DFT results

| compound | space group | system | theory | remark | γ_surf [J/m2] |
|---|---|---|---|---|---|
| delafossite AgInO2 | - | (10-10) surface, 5.7 Å thick layer | DFT-PBEsol | - | 1.20 |
| Nb3N | #62 | (001) surface, 8.1 Å thick layer | vdW-DF-cx | doubtful: it includes the strain energy of another functional's geometry | 2.95 |
| L21 TiFe2Ga | - | (110) surface, 6.1 Å thick layer | DFT-r2SCAN | - | 1.88 |
| IrRhCo2 | #119 | (100) surface, 7.2 Å thick layer | rev-vdW-DF2 | doubtful: it includes the strain energy of another functional's geometry | 2.94 |
| AuCu | #221 | (110) surface, 10.8 Å thick layer | r2SCAN+SOC | - | 1.18 |
| UPS | #129 | (100) surface, 7.4 Å thick layer | PBEsol+SOC | - | 1.40 |
| Ag4Cu | #15 | (001) surface, 9.2 Å thick layer | DFT-HSE06 | doubtful: it includes the strain energy of another functional's geometry | 0.82 |
| AuZn2Ga | #123 | (110) surface, 7.4 Å thick layer | vdW-DF2 | - | 0.22 |
| LaCuNiGe2 | #129 | (100) surface, 6.3 Å thick layer | DFT-HSE06 | doubtful: it includes the strain energy of another functional's geometry | 1.39 |
| LaIrIn4 | #51 | (001) surface, 14.9 Å thick layer | DFT-PBEsol | - | 0.97 |
| FePt2 | #139 | (001) surface, 11.3 Å thick layer | MS-B86bl | doubtful: it includes the strain energy of another functional's geometry | 1.66 |
| Ba2NH | #164 | (11-20) surface, 5.8 Å thick layer | SCAN | doubtful: it includes the strain energy of another functional's geometry | 0.64 |